Simulation summary

Zn₂PN₃ (#36), biaxially strained by -2% in the (010) plane; r²SCAN (remark: without LO-TO splitting); top optical phonon 1016 cm-1